| Crystal | Space group | Functional | Remark | ΔE relative to Imm2 [meV per atom] |
|---|---|---|---|---|
| LaZnGa | Ima2 | HSE06 | doubtful: it includes the strain energy of another functional's geometry | 7.43 |